Calculated properties

Q: What does SevenNet-0 (machine-learned potential) give for Er2B3C2 [Cmmm]?
A: The volume is 11.7 Å³ per atom.